Relaxed structures from a DFT study of interstitial Si at the threading edge (a-type) dislocation in SiC (P63mc)

They can include metastable forms and reference structures, such as a clean host or a free molecule. Learned potentials proposed many of the starting structures, and made any amorphous part.

The defect in the perfect supercell (C240Si241, charge +1, net moment 1 μB), relaxed in r2SCAN:
481
Lattice="15.3883 -15.992 0 15.3883 15.992 0 0 0 10.0766" pbc="T T T"
Si 16.917 -13.299 0.012
Si 12.298 -10.644 -0.001
Si 7.695 -7.997 0.002
Si 10.769 -7.99 0
Si 13.847 -7.988 -0.001
Si 23.082 -7.993 0
Si 6.166 -5.337 0.004
Si 9.238 -5.332 0.002
Si 12.312 -5.328 0.001
Si 15.389 -5.328 0
Si 18.465 -5.329 -0.001
Si 21.541 -5.33 0
Si 24.618 -5.33 0
Si 4.675 -2.671 0.05
Si 7.712 -2.672 0.001
Si 10.779 -2.665 0.002
Si 13.853 -2.664 0.001
Si 16.927 -2.664 0
Si 20.002 -2.665 0
Si 23.077 -2.666 0
Si 26.152 -2.666 0
Si 6.197 -0.009 0.011
Si 9.252 0.001 0.003
Si 12.318 0.001 0.002
Si 15.39 0 0.001
Si 18.462 0 0.001
Si 21.533 0 0
Si 24.597 0.002 0.001
Si 27.638 0.009 0.002
Si 7.703 2.668 0.002
Si 10.776 2.666 0.001
Si 13.85 2.665 0.001
Si 16.925 2.664 0.001
Si 20 2.665 0.001
Si 23.073 2.667 0
Si 26.141 2.675 0
Si 6.16 5.338 -0.001
Si 9.235 5.334 0.001
Si 12.309 5.328 0.001
Si 15.387 5.327 0.002
Si 18.465 5.327 0.002
Si 21.541 5.328 0.001
Si 24.615 5.336 0
Si 10.771 7.998 0.001
Si 13.843 7.986 0.002
Si 16.927 7.985 0.003
Si 20.01 7.985 0.003
Si 15.372 10.627 0.004
Si 18.489 10.632 0.006
Si 12.306 10.663 0.001
Si 13.824 13.322 0.025
Si 30.595 0.124 0.097
Si 16.92 13.151 0.11
Si 3.543 -0.165 0.236
C 13.836 -13.315 1.884
C 16.922 -13.318 1.888
C 12.304 -10.654 1.887
C 15.382 -10.653 1.884
C 18.466 -10.658 1.883
C 7.695 -7.998 1.89
C 10.77 -7.993 1.889
C 13.847 -7.991 1.887
C 16.926 -7.993 1.887
C 20.005 -7.994 1.887
C 6.162 -5.338 1.892
C 9.236 -5.331 1.89
C 12.312 -5.328 1.889
C 15.389 -5.329 1.888
C 18.466 -5.329 1.888
C 21.543 -5.329 1.888
C 24.62 -5.329 1.889
C 4.629 -2.688 1.919
C 7.701 -2.666 1.891
C 10.777 -2.665 1.89
C 13.852 -2.664 1.889
C 16.927 -2.664 1.889
C 20.003 -2.665 1.889
C 23.079 -2.664 1.888
C 26.155 -2.663 1.888
C 6.18 0.006 1.901
C 9.244 0 1.891
C 12.316 0.001 1.89
C 15.389 0.001 1.889
C 18.464 0.001 1.889
C 21.537 0.001 1.889
C 24.609 0.002 1.889
C 27.679 0.005 1.887
C 30.748 0.016 1.921
C 4.618 2.666 1.885
C 7.698 2.669 1.89
C 10.774 2.666 1.89
C 13.85 2.666 1.89
C 16.926 2.665 1.889
C 20.001 2.666 1.889
C 23.076 2.667 1.889
C 26.151 2.67 1.888
C 6.157 5.334 1.887
C 9.234 5.333 1.889
C 12.31 5.33 1.89
C 15.387 5.33 1.89
C 18.464 5.329 1.89
C 21.542 5.33 1.89
C 24.617 5.333 1.889
C 7.694 7.998 1.888
C 10.772 7.997 1.889
C 13.847 7.993 1.89
C 16.926 7.992 1.891
C 20.006 7.992 1.891
C 12.309 10.662 1.889
C 15.384 10.654 1.89
C 18.468 10.651 1.891
C 13.844 13.328 1.896
C 16.927 13.309 1.93
C 3.076 0.006 1.978
Si 15.376 -14.18 2.531
Si 13.841 -11.534 2.519
Si 16.924 -11.53 2.514
Si 9.233 -8.883 2.521
Si 12.308 -8.876 2.52
Si 15.386 -8.875 2.518
Si 18.466 -8.878 2.517
Si 21.544 -8.88 2.519
Si 7.702 -6.224 2.522
Si 10.775 -6.217 2.521
Si 13.85 -6.214 2.52
Si 16.927 -6.215 2.519
Si 20.004 -6.216 2.519
Si 23.08 -6.218 2.52
Si 6.177 -3.57 2.533
Si 9.243 -3.555 2.522
Si 12.315 -3.552 2.521
Si 15.39 -3.552 2.52
Si 18.465 -3.552 2.52
Si 21.539 -3.553 2.52
Si 24.613 -3.554 2.52
Si 1.525 -0.882 2.53
Si 4.656 -0.905 2.531
Si 7.714 -0.888 2.528
Si 10.781 -0.888 2.522
Si 13.853 -0.888 2.521
Si 16.926 -0.888 2.521
Si 20 -0.888 2.52
Si 23.072 -0.888 2.521
Si 26.14 -0.887 2.522
Si 29.199 -0.891 2.532
Si 3.075 1.806 2.53
Si 6.167 1.781 2.525
Si 9.238 1.778 2.522
Si 12.313 1.777 2.521
Si 15.388 1.776 2.521
Si 18.463 1.776 2.521
Si 21.538 1.777 2.521
Si 24.611 1.78 2.52
Si 27.684 1.786 2.52
Si 7.697 4.446 2.52
Si 10.772 4.442 2.521
Si 13.848 4.44 2.521
Si 16.926 4.44 2.521
Si 20.003 4.441 2.521
Si 23.079 4.443 2.521
Si 26.154 4.448 2.52
Si 4.619 4.451 2.517
Si 9.232 7.109 2.52
Si 12.307 7.104 2.522
Si 15.386 7.102 2.522
Si 18.467 7.103 2.522
Si 21.546 7.104 2.522
Si 10.767 9.771 2.521
Si 13.841 9.763 2.524
Si 16.927 9.762 2.524
Si 20.014 9.763 2.525
Si 12.295 12.433 2.525
Si 15.364 12.417 2.538
Si 18.492 12.411 2.544
C 15.381 -14.196 4.407
C 13.844 -11.54 4.412
C 16.924 -11.533 4.404
C 9.233 -8.883 4.415
C 12.309 -8.879 4.413
C 15.386 -8.877 4.412
C 18.466 -8.879 4.412
C 21.544 -8.88 4.413
C 7.698 -6.221 4.417
C 10.774 -6.217 4.415
C 13.85 -6.215 4.414
C 16.927 -6.216 4.413
C 20.004 -6.216 4.413
C 23.082 -6.217 4.414
C 6.169 -3.561 4.421
C 9.24 -3.555 4.415
C 12.314 -3.552 4.415
C 15.389 -3.552 4.414
C 18.465 -3.553 4.414
C 21.541 -3.553 4.414
C 24.617 -3.552 4.415
C 1.53 -0.889 4.412
C 4.635 -0.897 4.42
C 7.704 -0.891 4.419
C 10.777 -0.888 4.416
C 13.852 -0.888 4.415
C 16.926 -0.888 4.415
C 20.001 -0.888 4.414
C 23.075 -0.888 4.414
C 26.148 -0.887 4.414
C 29.215 -0.892 4.406
C 3.075 1.797 4.409
C 6.155 1.779 4.418
C 9.234 1.777 4.416
C 12.311 1.777 4.416
C 15.388 1.777 4.415
C 18.464 1.777 4.415
C 21.54 1.777 4.415
C 24.616 1.779 4.414
C 27.692 1.781 4.414
C 4.617 4.45 4.41
C 7.695 4.444 4.415
C 10.771 4.442 4.415
C 13.848 4.442 4.416
C 16.926 4.442 4.416
C 20.003 4.442 4.415
C 23.08 4.443 4.415
C 26.157 4.446 4.414
C 9.232 7.109 4.415
C 12.308 7.106 4.415
C 15.387 7.107 4.416
C 18.466 7.107 4.417
C 21.545 7.106 4.416
C 10.77 9.773 4.415
C 13.845 9.769 4.416
C 16.927 9.772 4.418
C 20.009 9.77 4.418
C 12.302 12.437 4.416
C 15.373 12.43 4.412
C 18.476 12.43 4.418
Si 13.837 -13.312 5.036
Si 16.923 -13.301 5.02
Si 12.304 -10.652 5.037
Si 18.467 -10.651 5.035
Si 15.383 -10.648 5.035
Si 7.695 -7.997 5.04
Si 10.771 -7.992 5.039
Si 13.847 -7.989 5.037
Si 16.926 -7.99 5.036
Si 20.005 -7.991 5.037
Si 6.163 -5.337 5.044
Si 9.237 -5.33 5.04
Si 12.312 -5.327 5.039
Si 15.389 -5.327 5.038
Si 18.465 -5.328 5.038
Si 21.542 -5.329 5.038
Si 24.618 -5.33 5.039
Si 4.635 -2.672 5.034
Si 7.708 -2.667 5.042
Si 10.778 -2.664 5.04
Si 13.852 -2.664 5.039
Si 16.927 -2.664 5.039
Si 20.002 -2.664 5.038
Si 23.076 -2.664 5.039
Si 26.15 -2.664 5.04
Si 3.097 0.014 5.003
Si 6.17 0.001 5.042
Si 9.242 0.001 5.041
Si 12.315 0.001 5.04
Si 15.389 0 5.039
Si 18.463 0 5.039
Si 21.536 0.001 5.039
Si 24.608 0.002 5.038
Si 27.679 0.005 5.036
Si 30.748 0.013 5
Si 4.622 2.678 5.037
Si 7.698 2.668 5.04
Si 10.774 2.666 5.04
Si 13.85 2.665 5.04
Si 16.925 2.664 5.039
Si 20.001 2.665 5.039
Si 23.076 2.667 5.039
Si 26.15 2.671 5.038
Si 6.158 5.337 5.037
Si 9.234 5.332 5.039
Si 12.31 5.329 5.039
Si 15.387 5.328 5.04
Si 18.465 5.328 5.04
Si 21.541 5.329 5.039
Si 24.617 5.333 5.039
Si 7.694 7.999 5.038
Si 10.77 7.995 5.039
Si 13.846 7.99 5.04
Si 16.927 7.99 5.041
Si 20.007 7.99 5.04
Si 12.305 10.658 5.041
Si 15.382 10.65 5.04
Si 18.471 10.651 5.044
Si 13.835 13.324 5.037
Si 16.923 13.305 5.007
C 13.835 -13.308 6.926
C 16.918 -13.29 6.901
C 12.303 -10.651 6.925
C 18.465 -10.654 6.924
C 15.382 -10.649 6.924
C 7.694 -7.996 6.929
C 10.77 -7.991 6.927
C 13.847 -7.989 6.926
C 16.926 -7.991 6.925
C 20.005 -7.992 6.926
C 6.158 -5.333 6.932
C 9.235 -5.329 6.928
C 12.311 -5.327 6.927
C 15.389 -5.328 6.926
C 18.466 -5.329 6.926
C 21.543 -5.329 6.927
C 24.621 -5.328 6.927
C 4.628 -2.671 6.921
C 7.702 -2.666 6.928
C 10.776 -2.664 6.928
C 13.851 -2.664 6.927
C 16.927 -2.664 6.927
C 20.003 -2.665 6.927
C 23.079 -2.664 6.927
C 26.157 -2.662 6.929
C 3.113 0.041 6.88
C 6.171 0.002 6.93
C 9.242 0.001 6.929
C 12.315 0.001 6.928
C 15.389 0.001 6.928
C 18.463 0 6.927
C 21.537 0 6.927
C 24.608 0.002 6.925
C 27.674 0.004 6.925
C 30.714 0.033 6.862
C 4.622 2.682 6.923
C 7.698 2.668 6.929
C 10.773 2.666 6.928
C 13.85 2.666 6.928
C 16.926 2.665 6.928
C 20.001 2.665 6.928
C 23.076 2.666 6.927
C 26.15 2.67 6.926
C 6.158 5.338 6.925
C 9.234 5.333 6.928
C 12.309 5.33 6.928
C 15.387 5.33 6.928
C 18.465 5.329 6.928
C 21.542 5.33 6.928
C 24.617 5.334 6.927
C 7.695 8 6.926
C 10.772 7.998 6.928
C 13.846 7.992 6.928
C 16.927 7.993 6.93
C 20.007 7.991 6.929
C 15.381 10.65 6.93
C 18.474 10.649 6.933
C 12.311 10.664 6.93
C 13.85 13.332 6.925
C 16.925 13.27 6.874
Si 3.065 -1.779 7.446
Si 1.499 0.921 7.442
Si 18.467 -12.428 7.548
Si 4.639 0.907 7.528
Si 29.199 0.908 7.53
Si 16.927 11.52 7.534
Si 15.417 14.238 7.481
Si 12.294 -12.422 7.555
Si 15.376 -12.42 7.551
Si 10.764 -9.765 7.557
Si 13.842 -9.762 7.555
Si 16.925 -9.765 7.554
Si 20.006 -9.767 7.555
Si 9.232 -7.105 7.559
Si 12.309 -7.102 7.558
Si 15.387 -7.102 7.557
Si 18.466 -7.104 7.557
Si 21.544 -7.105 7.557
Si 4.623 -4.447 7.563
Si 7.7 -4.443 7.56
Si 10.775 -4.44 7.559
Si 13.851 -4.439 7.558
Si 16.927 -4.44 7.558
Si 20.003 -4.44 7.558
Si 23.08 -4.441 7.558
Si 26.157 -4.441 7.557
Si 6.168 -1.777 7.552
Si 9.241 -1.775 7.56
Si 12.315 -1.775 7.559
Si 15.39 -1.776 7.559
Si 18.464 -1.776 7.558
Si 21.539 -1.776 7.558
Si 24.614 -1.774 7.557
Si 27.695 -1.772 7.552
Si 7.71 0.891 7.562
Si 10.78 0.89 7.56
Si 13.852 0.889 7.559
Si 16.926 0.888 7.559
Si 19.999 0.889 7.559
Si 23.07 0.89 7.558
Si 26.136 0.894 7.555
Si 6.163 3.565 7.557
Si 9.238 3.557 7.559
Si 12.312 3.553 7.559
Si 15.388 3.552 7.559
Si 18.463 3.552 7.559
Si 21.538 3.554 7.559
Si 24.611 3.559 7.558
Si 7.697 6.224 7.557
Si 10.773 6.22 7.559
Si 13.847 6.214 7.559
Si 16.926 6.213 7.56
Si 20.004 6.214 7.559
Si 23.079 6.22 7.559
Si 9.233 8.887 7.558
Si 12.31 8.884 7.558
Si 15.383 8.871 7.558
Si 18.471 8.871 7.56
Si 21.545 8.881 7.561
Si 13.849 11.553 7.553
Si 1.623 -0.79 8.987
C 12.287 -12.419 9.449
C 15.376 -12.43 9.449
C 18.459 -12.448 9.447
C 16.924 -9.771 9.449
C 6.173 -1.783 9.445
C 1.388 0.942 9.418
C 4.685 0.926 9.422
C 26.125 0.896 9.45
C 29.142 0.925 9.438
C 16.925 11.493 9.443
C 10.763 -9.765 9.452
C 13.842 -9.766 9.45
C 20.003 -9.774 9.45
C 9.231 -7.106 9.454
C 12.308 -7.104 9.452
C 15.387 -7.105 9.451
C 18.465 -7.106 9.451
C 21.543 -7.107 9.452
C 4.62 -4.44 9.461
C 7.698 -4.445 9.455
C 10.773 -4.441 9.454
C 13.85 -4.441 9.453
C 16.927 -4.441 9.452
C 20.004 -4.442 9.452
C 23.082 -4.441 9.453
C 26.161 -4.439 9.453
C 3.071 -1.846 9.462
C 9.241 -1.776 9.454
C 12.315 -1.776 9.454
C 15.39 -1.776 9.453
C 18.465 -1.776 9.453
C 21.542 -1.776 9.453
C 24.619 -1.774 9.452
C 27.705 -1.767 9.452
C 7.72 0.89 9.456
C 10.783 0.89 9.454
C 13.853 0.889 9.454
C 16.926 0.889 9.453
C 19.999 0.889 9.453
C 23.068 0.891 9.452
C 6.162 3.562 9.452
C 9.237 3.558 9.454
C 12.312 3.554 9.454
C 15.388 3.553 9.454
C 18.463 3.553 9.454
C 21.538 3.554 9.453
C 24.609 3.559 9.452
C 7.697 6.224 9.452
C 10.774 6.223 9.453
C 13.847 6.216 9.454
C 16.926 6.215 9.454
C 20.004 6.215 9.454
C 23.078 6.221 9.453
C 9.234 8.888 9.453
C 12.314 8.89 9.453
C 15.383 8.87 9.453
C 18.47 8.871 9.454
C 21.543 8.882 9.455
C 13.861 11.564 9.453
C 15.423 14.248 9.474
Si 13.817 -13.286 10.074
Si 18.462 -10.656 10.073
Si 15.381 -10.647 10.073
Si 16.926 -7.991 10.075
Si 20.003 -7.994 10.075
Si 4.626 2.687 10.074

The defect in the perfect supercell (C240Si241, charge +1, net moment 1 μB), relaxed in r2SCAN:
481
Lattice="15.3883 -15.992 0 15.3883 15.992 0 0 0 10.0766" pbc="T T T"
Si 7.697 -8 0.001
Si 6.162 -5.343 0.006
Si 9.234 -5.33 0.001
Si 24.62 -5.33 0.001
Si 4.647 -2.695 0.028
Si 7.701 -2.669 0.006
Si 10.773 -2.663 0.001
Si 23.081 -2.663 0.001
Si 26.153 -2.669 0.005
Si 6.167 -0.005 0.007
Si 9.235 0 0.002
Si 12.31 0.001 0
Si 21.544 0.001 0
Si 24.619 0 0.002
Si 27.687 -0.005 0.007
Si 10.771 2.665 0
Si 13.848 2.663 0
Si 16.927 2.663 0
Si 20.006 2.663 0
Si 23.083 2.665 0
Si 12.309 5.326 0.001
Si 15.387 5.324 0.002
Si 18.467 5.324 0.002
Si 21.546 5.326 0.001
Si 10.769 7.992 0.001
Si 13.846 7.985 0.004
Si 16.927 7.983 0.004
Si 20.008 7.984 0.004
Si 12.304 10.649 0.006
Si 15.385 10.64 0.006
Si 18.47 10.64 0.006
Si 13.819 13.298 0.028
Si 16.927 13.283 0.025
Si 3.15 -0.028 0.12
Si 30.704 -0.028 0.121
C 13.846 -13.316 1.874
C 16.927 -13.309 1.872
C 12.309 -10.653 1.88
C 15.379 -10.643 1.857
C 18.475 -10.643 1.857
C 7.696 -7.999 1.889
C 10.771 -7.991 1.885
C 13.846 -7.984 1.877
C 16.927 -7.984 1.874
C 20.009 -7.984 1.877
C 23.083 -7.991 1.885
C 6.159 -5.338 1.894
C 9.233 -5.329 1.89
C 12.308 -5.324 1.885
C 15.387 -5.322 1.881
C 18.467 -5.322 1.881
C 21.546 -5.324 1.885
C 24.621 -5.329 1.889
C 4.629 -2.678 1.911
C 7.696 -2.666 1.895
C 10.771 -2.662 1.889
C 13.848 -2.66 1.886
C 16.927 -2.66 1.885
C 20.006 -2.66 1.886
C 23.083 -2.662 1.889
C 26.158 -2.666 1.895
C 6.158 -0.001 1.895
C 9.231 0.001 1.891
C 12.309 0.002 1.888
C 15.387 0.002 1.887
C 18.467 0.002 1.887
C 21.546 0.002 1.888
C 24.622 0.001 1.891
C 27.696 -0.001 1.895
C 4.62 2.675 1.874
C 7.692 2.668 1.887
C 10.769 2.666 1.888
C 13.848 2.665 1.889
C 16.927 2.665 1.889
C 20.006 2.665 1.889
C 23.085 2.666 1.888
C 26.162 2.668 1.887
C 6.156 5.338 1.88
C 9.231 5.332 1.886
C 12.308 5.328 1.889
C 15.387 5.327 1.89
C 18.467 5.327 1.89
C 21.546 5.328 1.889
C 24.623 5.332 1.886
C 10.77 7.993 1.889
C 13.847 7.989 1.892
C 16.927 7.989 1.893
C 20.007 7.989 1.892
C 15.386 10.649 1.893
C 18.468 10.649 1.893
C 12.307 10.654 1.894
C 13.836 13.314 1.911
C 16.927 13.306 1.901
C 3.1 -0.014 1.96
C 30.753 -0.014 1.96
Si 15.378 -14.195 2.501
Si 13.847 -11.535 2.504
Si 16.927 -11.503 2.463
Si 9.235 -8.884 2.518
Si 12.309 -8.874 2.512
Si 15.385 -8.863 2.501
Si 18.469 -8.863 2.501
Si 21.545 -8.874 2.512
Si 7.699 -6.224 2.523
Si 10.773 -6.215 2.518
Si 13.848 -6.207 2.512
Si 16.927 -6.205 2.51
Si 20.006 -6.206 2.512
Si 23.082 -6.215 2.518
Si 6.168 -3.567 2.534
Si 9.237 -3.554 2.523
Si 24.617 -3.554 2.523
Si 12.311 -3.547 2.518
Si 15.388 -3.545 2.515
Si 18.466 -3.545 2.515
Si 21.543 -3.548 2.518
Si 1.539 -0.917 2.528
Si 4.646 -0.909 2.55
Si 7.701 -0.89 2.526
Si 10.773 -0.886 2.521
Si 13.849 -0.884 2.519
Si 16.927 -0.884 2.518
Si 20.005 -0.884 2.519
Si 23.081 -0.886 2.521
Si 26.153 -0.89 2.526
Si 29.207 -0.909 2.55
Si 3.087 1.797 2.501
Si 6.159 1.78 2.517
Si 9.233 1.779 2.52
Si 12.31 1.778 2.52
Si 15.388 1.778 2.52
Si 18.466 1.778 2.52
Si 21.544 1.778 2.52
Si 24.621 1.779 2.52
Si 27.695 1.78 2.517
Si 7.694 4.447 2.515
Si 10.77 4.442 2.519
Si 13.848 4.44 2.521
Si 16.927 4.439 2.521
Si 20.006 4.44 2.521
Si 23.084 4.442 2.519
Si 26.16 4.447 2.515
Si 4.619 4.457 2.504
Si 9.231 7.108 2.518
Si 12.307 7.102 2.521
Si 15.387 7.101 2.523
Si 18.467 7.101 2.523
Si 21.547 7.102 2.521
Si 10.767 9.768 2.523
Si 13.844 9.761 2.525
Si 16.927 9.761 2.525
Si 20.01 9.761 2.525
Si 12.298 12.425 2.534
Si 15.377 12.418 2.528
Si 18.477 12.418 2.528
C 16.927 -11.449 4.336
C 15.382 -14.179 4.385
C 13.851 -11.534 4.402
C 9.235 -8.884 4.412
C 12.31 -8.874 4.407
C 15.382 -8.854 4.396
C 18.472 -8.854 4.396
C 21.544 -8.874 4.407
C 7.697 -6.222 4.417
C 10.771 -6.213 4.412
C 13.846 -6.203 4.406
C 16.927 -6.202 4.404
C 20.008 -6.203 4.406
C 23.083 -6.214 4.412
C 6.16 -3.56 4.425
C 9.232 -3.551 4.417
C 24.622 -3.551 4.417
C 12.308 -3.545 4.412
C 15.387 -3.543 4.41
C 18.467 -3.543 4.41
C 21.546 -3.546 4.412
C 1.539 -0.927 4.406
C 4.627 -0.898 4.434
C 7.69 -0.887 4.422
C 10.768 -0.885 4.415
C 13.847 -0.883 4.413
C 16.927 -0.882 4.412
C 20.007 -0.883 4.413
C 23.086 -0.885 4.415
C 26.164 -0.887 4.422
C 29.226 -0.898 4.434
C 3.084 1.813 4.385
C 6.152 1.779 4.413
C 9.229 1.779 4.414
C 12.308 1.779 4.414
C 15.387 1.779 4.414
C 18.467 1.779 4.414
C 21.546 1.779 4.414
C 24.625 1.779 4.414
C 27.702 1.779 4.413
C 7.691 4.445 4.41
C 10.768 4.442 4.413
C 13.847 4.441 4.415
C 16.927 4.441 4.415
C 20.007 4.441 4.415
C 23.086 4.442 4.413
C 26.163 4.445 4.41
C 4.615 4.458 4.402
C 9.23 7.108 4.412
C 12.307 7.103 4.415
C 15.387 7.102 4.417
C 18.467 7.102 4.417
C 21.547 7.103 4.415
C 10.769 9.77 4.417
C 13.844 9.763 4.418
C 16.927 9.764 4.42
C 20.01 9.763 4.418
C 12.306 12.432 4.425
C 15.378 12.421 4.415
C 18.476 12.421 4.415
Si 16.927 -13.191 4.882
Si 13.838 -13.307 5.026
Si 12.306 -10.648 5.029
Si 15.376 -10.616 5.015
Si 18.478 -10.616 5.015
Si 7.696 -7.999 5.039
Si 10.77 -7.989 5.035
Si 13.843 -7.974 5.028
Si 16.927 -7.972 5.023
Si 20.011 -7.974 5.028
Si 23.084 -7.989 5.035
Si 6.159 -5.34 5.045
Si 9.233 -5.329 5.04
Si 12.308 -5.32 5.035
Si 15.387 -5.317 5.031
Si 18.467 -5.317 5.031
Si 21.546 -5.32 5.035
Si 24.621 -5.329 5.039
Si 7.696 -2.667 5.046
Si 10.771 -2.661 5.039
Si 13.848 -2.658 5.036
Si 16.927 -2.657 5.035
Si 20.006 -2.658 5.036
Si 23.083 -2.661 5.039
Si 26.158 -2.667 5.046
Si 0.003 -0.004 4.969
Si 3.074 -0.004 4.969
Si 6.159 0.005 5.049
Si 9.232 0.003 5.041
Si 12.309 0.003 5.038
Si 15.387 0.004 5.037
Si 18.466 0.004 5.037
Si 21.545 0.003 5.038
Si 24.622 0.003 5.04
Si 27.695 0.004 5.049
Si 4.627 2.685 5.027
Si 7.696 2.67 5.036
Si 10.771 2.666 5.038
Si 13.848 2.665 5.038
Si 16.927 2.665 5.039
Si 20.006 2.665 5.038
Si 23.083 2.666 5.038
Si 26.158 2.67 5.036
Si 6.159 5.344 5.029
Si 9.233 5.333 5.036
Si 12.309 5.327 5.039
Si 15.387 5.325 5.04
Si 18.467 5.325 5.04
Si 21.546 5.327 5.039
Si 24.621 5.333 5.036
Si 10.77 7.993 5.039
Si 13.846 7.985 5.041
Si 16.927 7.985 5.043
Si 20.008 7.985 5.041
Si 15.383 10.641 5.045
Si 18.471 10.641 5.045
Si 12.306 10.652 5.045
Si 16.927 13.274 5.028
Si 4.62 -2.684 5.051
Si 13.846 13.308 5.051
Si 1.538 1.156 6.596
C 16.927 -13.094 6.804
C 13.855 -13.313 6.92
C 12.309 -10.651 6.918
C 15.376 -10.615 6.905
C 18.478 -10.615 6.905
C 7.696 -8 6.927
C 10.77 -7.99 6.923
C 13.843 -7.973 6.916
C 16.927 -7.974 6.912
C 20.011 -7.973 6.916
C 23.084 -7.99 6.923
C 6.159 -5.34 6.932
C 9.232 -5.328 6.928
C 12.307 -5.32 6.923
C 15.387 -5.318 6.92
C 18.467 -5.318 6.92
C 21.547 -5.32 6.923
C 24.622 -5.328 6.928
C 4.616 -2.682 6.936
C 7.689 -2.663 6.934
C 10.768 -2.66 6.928
C 13.847 -2.658 6.924
C 16.927 -2.658 6.923
C 20.007 -2.658 6.924
C 23.086 -2.66 6.928
C 26.165 -2.663 6.934
C 0.007 0.01 6.91
C 3.07 0.01 6.911
C 6.137 0.002 6.938
C 9.224 0.002 6.929
C 12.306 0.002 6.927
C 15.387 0.003 6.926
C 18.467 0.003 6.926
C 21.548 0.002 6.927
C 24.63 0.002 6.929
C 27.717 0.002 6.938
C 4.61 2.678 6.92
C 7.689 2.667 6.925
C 10.767 2.665 6.926
C 13.847 2.664 6.927
C 16.927 2.664 6.927
C 20.007 2.664 6.927
C 23.087 2.665 6.926
C 26.165 2.667 6.925
C 6.156 5.341 6.918
C 9.231 5.331 6.924
C 12.307 5.325 6.927
C 15.387 5.324 6.928
C 18.467 5.324 6.928
C 21.547 5.325 6.927
C 24.623 5.331 6.924
C 10.769 7.992 6.927
C 13.844 7.982 6.93
C 16.927 7.983 6.931
C 20.011 7.982 6.93
C 15.377 10.629 6.934
C 18.478 10.629 6.934
C 12.307 10.652 6.932
C 16.927 13.221 6.892
C 13.85 13.31 6.936
Si 15.364 -12.375 7.534
Si 18.49 -12.376 7.534
Si 13.837 -9.742 7.543
Si 16.927 -9.742 7.539
Si 20.017 -9.742 7.543
Si 15.385 -7.09 7.548
Si 18.469 -7.09 7.548
Si 12.305 -12.423 7.552
Si 10.768 -9.765 7.553
Si 9.231 -7.105 7.557
Si 12.305 -7.093 7.552
Si 21.549 -7.093 7.552
Si 4.62 -4.465 7.566
Si 7.694 -4.444 7.562
Si 10.769 -4.436 7.558
Si 13.847 -4.433 7.554
Si 16.927 -4.432 7.552
Si 20.007 -4.433 7.554
Si 23.085 -4.436 7.558
Si 26.16 -4.444 7.562
Si 3.045 -1.862 7.575
Si 6.149 -1.783 7.568
Si 9.23 -1.775 7.561
Si 12.309 -1.773 7.558
Si 15.387 -1.772 7.556
Si 18.467 -1.772 7.556
Si 21.546 -1.773 7.558
Si 24.624 -1.775 7.561
Si 27.705 -1.783 7.567
Si 4.619 0.91 7.574
Si 7.69 0.892 7.562
Si 10.768 0.89 7.559
Si 13.848 0.889 7.558
Si 16.927 0.889 7.558
Si 20.006 0.889 7.558
Si 23.085 0.89 7.559
Si 26.163 0.892 7.562
Si 29.235 0.91 7.573
Si 15.387 3.549 7.559
Si 18.467 3.549 7.559
Si 6.161 3.568 7.552
Si 9.233 3.556 7.557
Si 12.309 3.55 7.558
Si 21.546 3.55 7.558
Si 24.621 3.556 7.557
Si 7.698 6.227 7.553
Si 10.771 6.216 7.558
Si 13.846 6.208 7.56
Si 16.927 6.207 7.561
Si 20.008 6.208 7.56
Si 23.083 6.216 7.558
Si 9.235 8.887 7.557
Si 12.308 8.874 7.561
Si 15.382 8.859 7.563
Si 18.472 8.859 7.563
Si 21.546 8.874 7.562
Si 13.845 11.527 7.566
Si 16.927 11.483 7.554
Si 15.421 14.131 7.575
Si 1.538 -0.239 8.245
C 12.31 -12.432 9.444
C 15.391 -12.436 9.424
C 18.463 -12.436 9.425
C 10.77 -9.768 9.447
C 13.845 -9.763 9.436
C 16.927 -9.761 9.433
C 20.009 -9.763 9.436
C 12.307 -7.1 9.446
C 15.387 -7.098 9.442
C 18.467 -7.098 9.442
C 21.547 -7.1 9.446
C 13.848 -4.437 9.448
C 16.927 -4.436 9.447
C 20.007 -4.436 9.448
C 6.156 3.56 9.444
C 7.695 6.224 9.447
C 9.232 -7.106 9.452
C 4.62 -4.458 9.461
C 7.693 -4.444 9.457
C 10.769 -4.439 9.452
C 23.085 -4.438 9.452
C 26.161 -4.444 9.456
C 3.103 -1.805 9.494
C 6.158 -1.78 9.462
C 9.232 -1.775 9.456
C 12.309 -1.774 9.452
C 15.387 -1.774 9.45
C 18.467 -1.774 9.45
C 21.545 -1.774 9.452
C 24.622 -1.775 9.455
C 27.696 -1.78 9.462
C 4.612 0.89 9.467
C 7.692 0.891 9.456
C 10.769 0.889 9.453
C 13.848 0.888 9.452
C 16.927 0.888 9.452
C 20.007 0.888 9.452
C 23.085 0.889 9.453
C 26.162 0.891 9.455
C 29.242 0.89 9.467
C 15.387 3.549 9.453
C 18.467 3.549 9.453
C 9.23 3.554 9.451
C 12.308 3.551 9.453
C 21.546 3.551 9.453
C 24.623 3.554 9.451
C 10.77 6.216 9.452
C 13.847 6.211 9.454
C 16.927 6.21 9.455
C 20.007 6.211 9.454
C 23.084 6.216 9.452
C 9.234 8.886 9.452
C 12.309 8.876 9.456
C 15.386 8.869 9.457
C 18.468 8.869 9.457
C 21.545 8.876 9.456
C 13.846 11.534 9.461
C 16.927 11.522 9.452
C 15.362 14.187 9.494
C 1.539 0.842 9.651
Si 13.845 -13.312 10.066
Si 16.927 -13.312 10.056
Si 12.308 -10.651 10.068
Si 15.385 -10.643 10.051
Si 18.469 -10.643 10.051
Si 10.771 -7.991 10.073
Si 13.847 -7.984 10.066
Si 16.927 -7.981 10.063
Si 20.007 -7.984 10.066
Si 23.083 -7.991 10.073
Si 12.309 -5.324 10.073
Si 15.387 -5.321 10.07
Si 18.467 -5.321 10.07
Si 21.545 -5.324 10.073
Si 13.849 -2.66 10.074
Si 16.927 -2.66 10.073
Si 20.005 -2.66 10.074
Si 15.388 0.002 10.075
Si 18.466 0.002 10.075
Si 4.621 2.68 10.066
Si 7.695 2.669 10.075
Si 26.159 2.669 10.075
Si 6.158 5.341 10.068
Si 9.232 5.332 10.074
Si 24.622 5.332 10.074
